Computed values

* gas-phase reaction C2H6 → C2H4 + H2: PBE0-D3(BJ) (remark: not checked against measurements) reaction enthalpy at 298 K 156.8 kJ/mol, reaction entropy at 298 K and 1 bar 122 J/(mol K)
* gas-phase reaction Al(CH3CH(CH2)CH3)2(hfac) → Al(CH3CH(CH2)CH3)(hfac) + CH3CH(CH2)CH3, hfac: hexafluoroacetylacetonate: ωB97M-V//PBE0-D3(BJ) (remark: not checked against measurements) reaction enthalpy at 298 K 238.3 kJ/mol